Simulation summary

Ce2AlN3 in C2/c by DFT (r2SCAN) -> bulk modulus 130 GPa
CaTi2O5 in Pnma by DFT (r2SCAN) -> computed minimum vertical gap between the valence and conduction bands 4.02 eV
Ca6Ni16Ge7 in Fm-3m by DFT (r2SCAN) -> V/N 14.5 Å^3/atom
Ag3SbSe2S2 in C2 by r2SCAN+rVV10 -> formation enthalpy -0.14 eV per atom
TaMoC in P-3m1 by DFT (PBEsol) -> V/N 12.9 Å^3/atom
MgNi2O3 in Fm-3m, ion: O, by: vacancy, directions: 1 by HSE06 (on a learned potential's structures, which DFT didn't relax again where its forces were small, with any size correction from that potential's own relaxations, and in HSE06's lattice) (remark: here with no correction for the supercell's size) -> O vacancy migration barrier along the lowest-energy path (HSE06) 2.67 eV
AlV2O2(BO3) in Pbam by r2SCAN+U -> maximum atomic magnetic moment μ_max 2.15 μ_B, Js 0.00 T, ferromagnetic stabilization energy relative to the lowest competing magnetic order -228 meV per magnetic atom
PtGeSe in P2_13 by DFT (r2SCAN) -> crystal density 10.34 g/cm3, formation energy ΔEcp relative to the most competing phases 22 meV atom⁻¹, energy of cohesion 4.62 eV per atom [measured: PtGeSe (Pca21): density 10.57 g/cm³ (X-ray density)]
(001)-oriented BaCaSc2O5 surface in P4/mmm by DFT (r2SCAN) -> IP 2.40 eV
ZrNi4Sn in F-43m by DFT (r2SCAN) -> transport spin polarisation Pt (negative for minority spin) -7 %, smallest unscreened plasma frequency for any polarisation direction 2.77 eV, ħω_p (largest principal component) 2.77 eV, ρ × λ 15.4 10⁻¹⁶ Ω m², minimum ρλ over the transport axes 15.4 10⁻¹⁶ Ω m², ρλ along the worst axis 15.4 10⁻¹⁶ Ω m²
(111)-oriented Ta6Co16Si7 surface in Fm-3m by DFT (r2SCAN) -> specific surface energy 2.77 J/m2
α-BiNbO4 by DFT (r2SCAN) -> net magnetization 0.00 μ_B/atom